Computed values

r2SCAN+rVV10 run on Tl3AsO4 (#173) finished: largest eigenvalue of κ_lat (r2SCAN, phonon BTE, T = 300 K) = 1.30 W/(m·K)
r2SCAN+rVV10 run on chalcopyrite MgSnAs2 finished: largest eigenvalue of κ_lat (r2SCAN, phonon BTE, T = 300 K) = 13.49 W/(m·K)
r2SCAN run on normal spinel MgAl2O4 finished: largest eigenvalue of κ_lat (r2SCAN, phonon BTE, T = 300 K) = 35.83 W/(m·K), increase in κL from natural abundance to isotopically pure at room temperature in r2SCAN = 1.25 %
r2SCAN run on PdGeS (#29) finished: largest eigenvalue of κ_lat (r2SCAN, phonon BTE, T = 300 K) = 19.45 W/(m·K)
r2SCAN run on Ba3CoO5 (#130), temperature: 300, grain: 50 (remark: without scattering by spins) finished: largest eigenvalue of κ_lat (r2SCAN, phonon BTE, T = 300 K) = 1.29 W/(m·K), average LTC at room temperature excluding isotope scattering, from r2SCAN Boltzmann transport calculations = 1.27 W/(m·K), lattice thermal conductivity along the a axis at room temperature from the Boltzmann transport equation with r2SCAN = 1.25 W/(m·K), component of the lattice thermal conductivity tensor along b at room temperature (DFT-r2SCAN, BTE) = 1.25 W/(m·K), lattice thermal conductivity along the c axis at room temperature (BTE, r2SCAN) = 1.29 W/(m·K)
r2SCAN run on wurtzite MgTe (#186) finished: largest eigenvalue of κ_lat (r2SCAN, phonon BTE, T = 300 K) = 18.39 W/(m·K)
r2SCAN run on CuPt-ordered Ga2AsP (R3m) finished: largest eigenvalue of κ_lat (r2SCAN, phonon BTE, T = 300 K) = 43.32 W/(m·K)
r2SCAN+rVV10 run on Er3ScS6 (#11) finished: largest eigenvalue of κ_lat (r2SCAN, phonon BTE, T = 300 K) = 4.79 W/(m·K)
r2SCAN run on ZnAlPS (#160) finished: largest eigenvalue of κ_lat (r2SCAN, phonon BTE, T = 300 K) = 22.69 W/(m·K)
r2SCAN run on SrZnPF (#129) finished: largest eigenvalue of κ_lat (r2SCAN, phonon BTE, T = 300 K) = 6.75 W/(m·K), increase in κL from natural abundance to isotopically pure at room temperature in r2SCAN = 1.33 %
r2SCAN run on delafossite YCuO2 (R-3m) finished: largest eigenvalue of κ_lat (r2SCAN, phonon BTE, T = 300 K) = 25.25 W/(m·K), increase in κL from natural abundance to isotopically pure at room temperature in r2SCAN = 1.69 %
r2SCAN run on W5N6 (#193), temperature: 300, grain: 20 (remark: without scattering by electrons; metallic, and in good metals electrons carry most of the heat; the lattice part leaves out scattering by electrons, so may be too high) finished: largest eigenvalue of κ_lat (r2SCAN, phonon BTE, T = 300 K) = 17.39 W/(m·K), average LTC at room temperature excluding isotope scattering, from r2SCAN Boltzmann transport calculations = 14.49 W/(m·K), lattice thermal conductivity along the a axis at room temperature from the Boltzmann transport equation with r2SCAN = 17.39 W/(m·K), component of the lattice thermal conductivity tensor along b at room temperature (DFT-r2SCAN, BTE) = 17.39 W/(m·K), lattice thermal conductivity along the c axis at room temperature (BTE, r2SCAN) = 7.35 W/(m·K)
r2SCAN run on AlSb (#216) finished: largest eigenvalue of κ_lat (r2SCAN, phonon BTE, T = 300 K) = 61.50 W/(m·K)
r2SCAN run on Ca3SnN3 (#148) finished: largest eigenvalue of κ_lat (r2SCAN, phonon BTE, T = 300 K) = 4.69 W/(m·K)
r2SCAN run on monoclinic ZnAs2 finished: largest eigenvalue of κ_lat (r2SCAN, phonon BTE, T = 300 K) = 12.30 W/(m·K)
r2SCAN run on AgNb3O8 (#72) finished: largest eigenvalue of κ_lat (r2SCAN, phonon BTE, T = 300 K) = 2.37 W/(m·K)
r2SCAN run on langasite-type Sr3Ga3TaSi2O14 finished: largest eigenvalue of κ_lat (r2SCAN, phonon BTE, T = 300 K) = 2.39 W/(m·K)
r2SCAN+rVV10 run on AgGaTeSe (#9) finished: largest eigenvalue of κ_lat (r2SCAN, phonon BTE, T = 300 K) = 1.00 W/(m·K)
r2SCAN run on SrAl(BO3)F2 (P-62c) finished: largest eigenvalue of κ_lat (r2SCAN, phonon BTE, T = 300 K) = 1.95 W/(m·K)
r2SCAN run on BaHgO2 (#166) finished: largest eigenvalue of κ_lat (r2SCAN, phonon BTE, T = 300 K) = 9.91 W/(m·K), increase in κL from natural abundance to isotopically pure at room temperature in r2SCAN = 0.48 %
r2SCAN run on double perovskite La2MgSnO6 finished: largest eigenvalue of κ_lat (r2SCAN, phonon BTE, T = 300 K) = 5.00 W/(m·K)
r2SCAN run on Pd6Ag3Te (#12), temperature: 300 (remark: without scattering by electrons; metallic, and in good metals electrons carry most of the heat; the lattice part leaves out scattering by electrons, so may be too high) finished: largest eigenvalue of κ_lat (r2SCAN, phonon BTE, T = 300 K) = 1.61 W/(m·K), average LTC at room temperature excluding isotope scattering, from r2SCAN Boltzmann transport calculations = 1.36 W/(m·K), lattice thermal conductivity along the a axis at room temperature from the Boltzmann transport equation with r2SCAN = 1.57 W/(m·K), component of the lattice thermal conductivity tensor along b at room temperature (DFT-r2SCAN, BTE) = 1.16 W/(m·K), lattice thermal conductivity along the c axis at room temperature (BTE, r2SCAN) = 1.33 W/(m·K)
r2SCAN+rVV10 run on SrPbO2 (#14), temperature: 300 finished: largest eigenvalue of κ_lat (r2SCAN, phonon BTE, T = 300 K) = 2.53 W/(m·K), average LTC at room temperature excluding isotope scattering, from r2SCAN Boltzmann transport calculations = 2.03 W/(m·K), Γ_4ph/Γ_total of heat-carrying phonons at room temperature (r2SCAN, BTE) = 10.7 %, cutoff MFP giving half of the total lattice thermal conductivity at room temperature by the BTE with the r2SCAN meta-GGA = 23.6 nm
r2SCAN+rVV10 run on Al2SbAs (P-4m2) finished: largest eigenvalue of κ_lat (r2SCAN, phonon BTE, T = 300 K) = 54.32 W/(m·K)
r2SCAN+rVV10 run on CaCdSeS (#156) finished: largest eigenvalue of κ_lat (r2SCAN, phonon BTE, T = 300 K) = 3.96 W/(m·K)
r2SCAN run on Sr3BiN (#221) finished: largest eigenvalue of κ_lat (r2SCAN, phonon BTE, T = 300 K) = 2.86 W/(m·K)
r2SCAN run on ZnBeO2 (#122) finished: largest eigenvalue of κ_lat (r2SCAN, phonon BTE, T = 300 K) = 28.30 W/(m·K)
r2SCAN run on Li4Ca2MgSi2N6 (#12) finished: largest eigenvalue of κ_lat (r2SCAN, phonon BTE, T = 300 K) = 9.91 W/(m·K)
r2SCAN run on Cu2MgSiSeS3 (Cm) finished: largest eigenvalue of κ_lat (r2SCAN, phonon BTE, T = 300 K) = 5.64 W/(m·K)
r2SCAN run on AgCu2TaS4 (#111) finished: largest eigenvalue of κ_lat (r2SCAN, phonon BTE, T = 300 K) = 3.74 W/(m·K)
r2SCAN+rVV10 run on Cd2Sn2As3P (#5) finished: largest eigenvalue of κ_lat (r2SCAN, phonon BTE, T = 300 K) = 8.62 W/(m·K), κL enhancement of the isotopically pure crystal over natural abundance at room temperature in r2SCAN with van der Waals interactions = 1.5 %
r2SCAN run on TlBiTe2 (#166) finished: largest eigenvalue of κ_lat (r2SCAN, phonon BTE, T = 300 K) = 0.92 W/(m·K)